| Crystal | Space group | System | Theory | Remark | Result |
|---|---|---|---|---|---|
| amorphous In-Ga-O with In:Ga = 3:1 | - | O atom (bonded to 4 In; 3.57 Å from the defect) at an O vacancy holding one H (charge +1; as H on metal; the missing O was bonded to 4 In; nearest metals In at 2.2 Å, In at 2.3 Å, In at 2.3 Å, In at 2.4 Å and In at 3.6 Å) | LAK on r2SCAN geometries | such values missed their lab check; a learned potential made the glass | quadrupole coupling C_Q of ¹⁷O 2.11 MHz |
| α-cristobalite SiO2(101) with 4.9 single silanols per nm² | - | etch step (*O)SiF3 + HCl(g) + NH3(g) → *OH + NH3(g) + SiClF3(g) (HCl breaking the last Si-O back bond, with NH3 as the proton's relay; once the site has reacted with 2 HF), 1.63 nm² cell | HSE06-D3(BJ)//r2SCAN+rVV10 with a ωB97M-V cluster correction | not checked against measurements | reaction energy (from the separated reactants to the separated products) 0.61 eV; reaction energy (from the separated reactants to the adsorbed products, before desorption) -0.49 eV |
| magnesium and zirconium co-doped zinc blende AlN, 12.5 at.% Mg and 12.5 at.% Zr on the cation sublattice | - | fully relaxed, single Al36Mg6Zr6N48 SQS | DFT-LDA | not checked against measurements | energy relative to the wurtzite phase 39.9 meV per formula unit |
| tetragonal BaTiO3 | P4mm | Pd on Ti's site | DD-RSH-CAM | the perfect host is probably unstable at 0 K; a further charge may be stable; a lower state may be missing | lowest stable charge -3 e |
| θ-Al2O3 | C2/m | vacancy of Al, on the Al site with 4 O neighbours at a mean 1.77 Å, net spin 3 μB at charge 0 and 2 μB at charge -1 | HSE | the spin is unsure; such values missed their lab check | effective phonon energy (charge 0, along the 0/-1 configuration coordinate) 54 meV; relaxation energy (charge -1, from the geometry of charge 0) 1.53 eV; Huang Rhys factor (charge -1, from the geometry of charge 0) 23; effective phonon energy (charge -1, along the 0/-1 configuration coordinate) 59 meV; emission width at 0 K (electron capture at charge 0) 0.72 eV |
| reaction Hf(cyclo[CCHCHCHCH])CpCl2* → HfCpCl2* + cyclo[CCHCHCHCH]* on Si-terminated HfSi(210) (axes b < c < a) | - | - | harmonic transition-state theory on RPBE//rev-vdW-DF2 | an adsorbate's ring lies on the surface, and has nearly left its metal; no saddle was found on the path | log10 of the forward rate constant in s⁻¹ (200 °C) 6.2; log10 of the forward rate constant in s⁻¹ (300 °C) 7.5; log10 of the forward rate constant in s⁻¹ (400 °C) 8.5 |
| amorphous Ga-Zn-O with Ga:Zn = 1:2 | - | Zn atom (bonded to 4 O; 3.91 Å from the defect) at an O vacancy holding two H (charge +2; as one H on metal and a hydroxyl; the missing O was bonded to 1 Ga and 3 Zn; nearest metals Zn at 1.7 Å, Zn at 2.0 Å, Zn at 2.9 Å, Ga at 3.0 Å and Zn at 3.1 Å) | HSE06 on r2SCAN geometries | such values missed their lab check; a learned potential made the glass; includes a lasting rearrangement of the glass | quadrupole coupling C_Q of ⁶⁷Zn 17.6 MHz |
| gaseous Cu(C14H28N3OS)2 (C14H28N3OS has SMILES CC(C)N(C(=O)N=C([S-])N(C(C)C)C(C)C)C(C)C) | - | of the crystal in space group P-1, Z = 1 (primitive cell) | rev-vdW-DF2 | - | lowest harmonic wavenumber 3 cm-1 |